Calculations on one Cl2 molecule in fluorinated silicate glass (SiOF) containing 7 at.% F (Si$_{36}$F$_8$O$_{68}$ cell) with transition-state theory on r2SCAN+rVV10 (remark: not checked against measurements; the glass is a bond-switching model; uncertain by an order of magnitude or more; a real film may be far more permeable) yield a common logarithm of the infinite-dilution permeability in mol m⁻¹ s⁻¹ Pa⁻¹ at T = 200 °C (median of 5 supercells) of -26.4, a common logarithm of the infinite-dilution permeability in mol m⁻¹ s⁻¹ Pa⁻¹ at T = 400 °C (median of 5 supercells) of -23.3 and a common logarithm of the infinite-dilution permeability in mol m⁻¹ s⁻¹ Pa⁻¹ at T = 900 °C (median of 5 supercells) of -20.0. Calculations on one triplet O2 molecule in amorphous SiOCN (hydrogen content 11 at.%, cell composition Si$_{40}$O$_{40}$N$_{18}$C$_{10}$H$_{14}$) (at one cell's bottleneck, in a ring of 11 Si, 1 C, 3 N and 7 O atoms, centred 2.2 Å from the nearest atom of the undisturbed glass, closest contact O to H 2.36 Å) with transition-state theory on r2SCAN+rVV10 (remark: not checked against measurements; the glass is a bond-switching model; the search can miss sites where the gas takes an electron or reacts; uncertain by an order of magnitude or more; a real film may be far more permeable) yield a log10 P at 25 °C for that cell (dilute-gas permeability P in mol/(m·s·Pa)) of -15.5, a log10 P at 200 °C for that cell (dilute-gas permeability P in mol/(m·s·Pa)) of -15.2 and a log10 P at 400 °C for that cell (dilute-gas permeability P in mol/(m·s·Pa)) of -15.0. With transition-state theory on rev-vdW-DF2 on r2SCAN+rVV10 geometries, we obtain for one HF molecule in low-density a-SiO$_2$ (remark: not checked against measurements; the glass is a bond-switching model; may hold only below about 10^4 Pa; uncertain by an order of magnitude or more; a real film may be far more permeable; in some cells one of the path's saddles is unconfirmed, so the barrier may be too low, or a lower path may be missing) a common logarithm of the infinite-dilution permeability in mol m⁻¹ s⁻¹ Pa⁻¹ at T = 25 °C (median of 5 supercells) of -12.1. Calculations on one H2O molecule in phosphosilicate glass (P/Si molar ratio 0.125, simulated as Si$_{32}$P$_4$O$_{74}$) with transition-state theory on PBE0-D3(BJ) on r2SCAN+rVV10 geometries (remark: not checked against measurements; the glass is a bond-switching model; may hold only below about 10^4 Pa; uncertain by an order of magnitude or more; a real film may be far more permeable; in some cells a lower path may be missing, or one of the path's saddles is unconfirmed, so the barrier may be too low) yield a common logarithm of the infinite-dilution permeability in mol m⁻¹ s⁻¹ Pa⁻¹ at T = 25 °C (median of 5 supercells) of -20.9.